Simulation summary

- monoclinic HfO2, Co at the Hf position, charge 0, spin 5/2, about C1 symmetry, nucleus: Co with 6 O at 1.85 to 2.14 Å, part of the defect and with the most spin: DD-PBE0 on HSE06 geometries (remark: transition-metal guests' couplings missed their lab check; a lower, rearranged state exists; the orbital term is left out, and may be large) isotropic HFC a_iso for cobalt-59 -132 MHz, ⁵⁹Co anisotropic HFCC T (A_∥ = a_iso + 2T) 35.5 MHz
- an isolated pair of neutral Al and Fe atoms, lowest electronic state found: scalar-relativistic r2SCAN ΔE from the lowest to the next-lowest electronic configuration found at R = 2.2 Å 0.37 eV